Calculated properties

MgZn5O6 (P-4m2), -1.5% uniaxial deformation along [100]; DFT-PBE; E(ε) − E(0) 1.142 meV per atom; uniaxial stress (+ tensile, − compressive) -1.917 GPa
Ba2CaWO6 (I4/m), ε_biax = -1.5% in the (110) plane; PET-OMAD-S (machine-learned potential); E(ε) − E(0) 5.466 meV per atom; direction-averaged in-plane stress σ_ip (positive for tension) -4.130 GPa
BiSb3Se3Te3, sheet, uniaxially strained in-plane by +1%, normal to a shortest lattice vector; DFT-PBEsol; E(ε) − E(0) 0.511 meV per atom; in-plane uniaxial stress (+ tensile, − compressive) 0.559 N/m
W2S3Se (P-3m1), ε_biax = -1.2% in the (0001) plane; GFN1-xTB (tight binding); E(ε) − E(0) 3.677 meV per atom; direction-averaged in-plane stress σ_ip (positive for tension) -2.882 GPa
Pb3HfNb2O9 (Cmmm), ε_biax = -1% in the (100) plane; PET-MAD-S 1.6 (machine-learned potential); E(ε) − E(0) 2.496 meV per atom; direction-averaged in-plane stress σ_ip (positive for tension) -3.051 GPa
Sn2GeSiO8 (Cmm2), (010) in-plane biaxial strain of -3.6%, no out-of-plane cell relaxation; SevenNet-0 (machine-learned potential); E(ε) − E(0) 53.29 meV per atom; direction-averaged in-plane stress σ_ip (positive for tension) -24.29 GPa
BaB6 (Pm-3m), (111) in-plane biaxial strain of +3%, no out-of-plane cell relaxation; PET-OMat-S (machine-learned potential); E(ε) − E(0) 20.14 meV per atom; direction-averaged in-plane stress σ_ip (positive for tension) 9.255 GPa
SnSi9C2 (Cm), -3% uniaxial deformation along [010]; PET-OMat-S (machine-learned potential); E(ε) − E(0) 6.376 meV per atom; uniaxial stress (+ tensile, − compressive) -3.847 GPa
Ti5Co11 (P4mm), -0.8% biaxial strain in the (100) plane; MEAM (force field); E(ε) − E(0) 0.979 meV per atom; direction-averaged in-plane stress σ_ip (positive for tension) -1.668 GPa
Cu2NF (P-4m2), -0.8% biaxial strain in the (001) plane; PET-MAD-S 1.6 (machine-learned potential); E(ε) − E(0) 0.638 meV per atom; direction-averaged in-plane stress σ_ip (positive for tension) -1.147 GPa
Sn5Ge3Si2 (Cm), ε_biax = -0.5% in the (001) plane; GFN1-xTB (tight binding); E(ε) − E(0) 0.405 meV per atom; direction-averaged in-plane stress σ_ip (positive for tension) -0.448 GPa
BaSrTi2O6 (P4/mmm), uniaxially strained by +2% along [110], zero transverse strain; MACE-MPA-0 (machine-learned potential); E(ε) − E(0) 4.339 meV per atom; uniaxial stress (+ tensile, − compressive) 5.287 GPa